- AlN(10-10), with one NH2 on each top Al and one H on each top N, etch step *Al + *NH2 + HCl(g) → *Al-Cl + NH3(g) (HCl turning NH2 into NH3; once the site has reacted with 1 HCl), 0.93 nm² cell: HSE06-D3(BJ)//r²SCAN+rVV10 (remark: not checked against measurements; a better way to the gas may need less; includes a rearrangement after desorption; includes the relief of any strain from the step before) E_des of the gaseous product -2.02 eV
- bare β-Ga2O3(010), etch step *OH + *OH → *O + H2O(g) (H2O forming from OH and a neighbouring OH; once the site has reacted with 2 HF), 1.37 nm² cell: HSE06-D3(BJ)//r²SCAN+rVV10 (remark: not checked against measurements; a better way to the gas may need less; the product is barely a minimum; the surface is metastable, as it has a lower form) E_des of the gaseous product 1.03 eV
- α-cristobalite SiO2(101) with 4.9 single silanols per nm², etch step (*O)3SiF + HF(g) + H2O(g) → (*O)2SiF2 + *OH + H2O(g) (HF breaking the Si-O back bond, with H2O as the proton's relay; biaxially strained by -4%), 1.50 nm² cell: HSE06-D3(BJ)//r²SCAN+rVV10 (remark: not checked against measurements; a better way to the gas may need less) E_des of the gaseous product 0.35 eV
- Si0.5Ge0.5(100)-(2×1), with one Cl on each dimer atom, etch step (*Ge)SiCl3 + Cl(g) → *Ge• + SiCl4(g) (Cl• breaking the last Si-Ge back bond, from the Si side; once the site has reacted with 2 Cl2), at a site where one Si atom starts bonded to Cl at 2.07, Cl at 2.07, Cl at 2.09, Cl at 2.68, Ge at 2.55 Å, 1.22 nm² cell: r²SCAN+rVV10 (remark: not checked against measurements; includes the strain of a crowded layer; one random arrangement of the alloy; other bonds change too) E_des(product) 0.32 eV
- a-Si₂N₂O (1.7 NH₂ nm⁻², 3.4 OH nm⁻², 3.4 NH nm⁻²), etch step (*O)SiF3 + HCl(g) → *OH + SiClF3(g) (HCl breaking the last Si-O back bond; once the site has reacted with 2 HF; the site also has a dative bond to *NH2), at the Si initially bonded to F at 1.64, 1.64 and 1.67 Å, N at 1.75 Å and O at 1.77 Å, breaking its 1.77 Å bond, 1.18 nm² cell: HSE06-D3(BJ)//r²SCAN+rVV10 (remark: not checked against measurements; includes a rearrangement after desorption; its edge-sharing tetrahedra may be unusually reactive; one patch of a glass that a learned potential made; one site of one small amorphous model; the by-product is still bonded; the reference surface relaxed to a lower form; the surface is metastable, as it has a lower form) E_des of the gaseous product -0.14 eV
- bare (110)-oriented In₀.₅Ga₀.₅As substrate, etch step *AsH2 + *AsH → *As + AsH3(g) (AsH3 forming from AsH2 and a neighbouring AsH; once the site has reacted with 3 HCl), simulation box with 1.46 nm² in-plane area: r²SCAN+rVV10 (remark: not checked against measurements; includes a rearrangement after desorption; other bonds change too; the alloy is an ordered stand-in; the product's form varies between like surfaces) E_des of the gaseous product -0.21 eV
- (0001)-oriented β-Si₃N₄ covered by NH₂ and NH species at respective areal densities of 6.0 and 6.0 per nm², etch step (*N)2Si(OH)2 + H2O(g) + H2O(g) → (*N)Si(OH)3 + *NH + H2O(g) (H2O breaking the Si-N back bond, with a second H2O as the proton's relay; once the site has reacted with 1 H2O; the site also has a dative bond to *NH2), simulation box with 1.50 nm² in-plane area: rev-vdW-DF2//r²SCAN+rVV10 (remark: not checked against measurements; a better way to the gas may need less; includes the relief of any strain from the step before; other bonds change too) E_des of the gaseous product 0.73 eV
- Ir(111) whose terrace holds 8.8 F atoms per nm², etch step *IrF5 + *F → IrF6(g) (the Ir is an adatom, and takes F from the terrace), periodic surface cell, 1.02 nm² in area: r²SCAN+rVV10 (remark: not checked against measurements; the open-shell product is less sure; the path was followed in a higher electronic state) E_des(product) 2.35 eV